Simulation summary

Crystal  Case  Functional  Remark  Result
an isolated pair of neutral P and Ta atoms  lowest electronic state found, relative to the separate atoms  scalar-relativistic MP2  not checked against measurements; lacks spin-orbit coupling, which matters here  pair potential V(r) at r = 0.9 Å 190.8 eV; pair potential V(r) at r = 1 Å 120.1 eV; pair potential V(r) at r = 1.3 Å 30.01 eV; pair potential V(r) at r = 1.4 Å 18.43 eV; pair potential V(r) at r = 1.5 Å 9.894 eV; pair potential V(r) at r = 1.6 Å 3.961 eV
neutral Mn atom interacting with a neutral Bi atom in vacuum  lowest-energy state found, with respect to the isolated atoms  scalar-relativistic MP2  not checked against measurements; lacks spin-orbit coupling, which matters here  pair potential V(r) at r = 1 Å 198.3 eV; pair potential V(r) at r = 1.1 Å 131.3 eV; pair potential V(r) at r = 1.2 Å 87.66 eV; pair potential V(r) at r = 1.4 Å 38.76 eV; pair potential V(r) at r = 1.5 Å 25.70 eV; pair potential V(r) at r = 1.6 Å 17.15 eV
neutral Rh atom interacting with a neutral Tl atom in vacuum  lowest-energy state found, with respect to the isolated atoms  scalar-relativistic PBE0  not checked against measurements  pair potential V(r) at r = 0.9 Å 468.1 eV; pair potential V(r) at r = 1 Å 296.6 eV
neutral Se atom interacting with a neutral Bi atom in vacuum  lowest-energy state found, with respect to the isolated atoms  scalar-relativistic Hartree-Fock  not checked against measurements  pair potential V(r) at r = 0.35 Å 9697.1 eV; pair potential V(r) at r = 0.4 Å 6710.7 eV; pair potential V(r) at r = 0.45 Å 4740.1 eV; pair potential V(r) at r = 0.5 Å 3380.1 eV; pair potential V(r) at r = 0.6 Å 1827.3 eV; pair potential V(r) at r = 0.7 Å 1069.5 eV
an isolated pair of neutral Sc and Hg atoms  lowest electronic state found, relative to the separate atoms  scalar-relativistic PBE0  not checked against measurements  pair potential V(r) at r = 0.3 Å 9492.2 eV; pair potential V(r) at r = 0.35 Å 6370.6 eV; pair potential V(r) at r = 0.4 Å 4381.6 eV; pair potential V(r) at r = 0.45 Å 3093.7 eV; pair potential V(r) at r = 0.5 Å 2248.4 eV; pair potential V(r) at r = 0.6 Å 1263.6 eV
an isolated pair of neutral Na atoms  lowest electronic state found, relative to the separate atoms  scalar-relativistic ωB97M-V  not checked against measurements  pair potential V(r) at r = 0.1 Å 9156.3 eV; pair potential V(r) at r = 0.125 Å 6430.8 eV; pair potential V(r) at r = 0.15 Å 4757.5 eV; pair potential V(r) at r = 0.2 Å 2874.5 eV; pair potential V(r) at r = 0.25 Å 1856.1 eV; pair potential V(r) at r = 0.3 Å 1235.3 eV
an isolated pair of neutral Au and Tl atoms  lowest electronic state found, relative to the separate atoms  scalar-relativistic LDA  not checked against measurements  pair potential V(r) at r = 1 Å 386.7 eV; pair potential V(r) at r = 1.1 Å 248.1 eV
neutral W atom interacting with a neutral Au atom in vacuum  lowest-energy state found, with respect to the isolated atoms  scalar-relativistic ωB97M-V  not checked against measurements; lacks spin-orbit coupling, which matters here  pair potential V(r) at r = 1.8 Å 6.719 eV; pair potential V(r) at r = 2 Å 1.080 eV; pair potential V(r) at r = 2.2 Å -1.284 eV; pair potential V(r) at r = 2.4 Å -2.115 eV
neutral Ga atom interacting with a neutral Br atom in vacuum  lowest-energy state found, with respect to the isolated atoms  scalar-relativistic PBE0  not checked against measurements  pair potential V(r) at r = 0.6 Å 972.7 eV; pair potential V(r) at r = 0.7 Å 554.5 eV; pair potential V(r) at r = 0.8 Å 314.2 eV; pair potential V(r) at r = 0.9 Å 187.0 eV; pair potential V(r) at r = 1 Å 116.1 eV; pair potential V(r) at r = 1.1 Å 73.88 eV
an isolated pair of neutral B and P atoms  lowest electronic state found, relative to the separate atoms  scalar-relativistic CCSD(T)  not checked against measurements  pair potential V(r) at r = 1.4 Å -0.881 eV; pair potential V(r) at r = 1.5 Å -1.906 eV
neutral Na atom interacting with a neutral Sr atom in vacuum  lowest-energy state found, with respect to the isolated atoms  scalar-relativistic r2SCAN  not checked against measurements  pair potential V(r) at r = 0.5 Å 880.9 eV; pair potential V(r) at r = 0.6 Å 510.6 eV; pair potential V(r) at r = 0.7 Å 299.6 eV; pair potential V(r) at r = 0.8 Å 185.3 eV; pair potential V(r) at r = 0.9 Å 121.3 eV; pair potential V(r) at r = 1 Å 83.27 eV
neutral F atom interacting with a neutral Zr atom in vacuum  lowest-energy state found, with respect to the isolated atoms  scalar-relativistic ωB97M-V  not checked against measurements  pair potential V(r) at r = 0.45 Å 997.3 eV; pair potential V(r) at r = 0.5 Å 744.8 eV; pair potential V(r) at r = 0.6 Å 424.7 eV; pair potential V(r) at r = 0.7 Å 240.0 eV; pair potential V(r) at r = 0.8 Å 136.0 eV; pair potential V(r) at r = 0.9 Å 78.50 eV
neutral Li atom interacting with a neutral Ga atom in vacuum  lowest-energy state found, with respect to the isolated atoms  scalar-relativistic MP2  not checked against measurements  pair potential V(r) at r = 2.2 Å -0.409 eV
an isolated pair of neutral Si and Bi atoms  lowest electronic state found, relative to the separate atoms  scalar-relativistic r2SCAN  not checked against measurements; lacks spin-orbit coupling, which matters here  pair potential V(r) at r = 1 Å 144.9 eV; pair potential V(r) at r = 1.1 Å 94.43 eV; pair potential V(r) at r = 1.2 Å 62.53 eV; pair potential V(r) at r = 1.3 Å 41.58 eV; pair potential V(r) at r = 1.4 Å 27.38 eV; pair potential V(r) at r = 1.5 Å 17.54 eV
neutral Zr atom interacting with a neutral Pd atom in vacuum  lowest-energy state found, with respect to the isolated atoms  scalar-relativistic Hartree-Fock  not checked against measurements  pair potential V(r) at r = 0.3 Å 10891.5 eV; pair potential V(r) at r = 0.35 Å 7450.9 eV; pair potential V(r) at r = 0.4 Å 5233.6 eV; pair potential V(r) at r = 0.45 Å 3681.6 eV; pair potential V(r) at r = 0.5 Å 2671.3 eV; pair potential V(r) at r = 0.6 Å 1520.6 eV
an isolated pair of neutral Sc and Se atoms  lowest electronic state found, relative to the separate atoms  scalar-relativistic Hartree-Fock  not checked against measurements  pair potential V(r) at r = 0.6 Å 708.7 eV; pair potential V(r) at r = 0.7 Å 436.0 eV; pair potential V(r) at r = 0.8 Å 283.0 eV; pair potential V(r) at r = 0.9 Å 186.5 eV; pair potential V(r) at r = 1 Å 122.0 eV; pair potential V(r) at r = 1.1 Å 80.48 eV